DFT results

Formula  Symmetry  Functional  E_form [eV atom⁻¹]
tetragonal InYPd5AsP  P4mm, no. 99  MACE-MPA-0 (machine-learned potential)  -0.75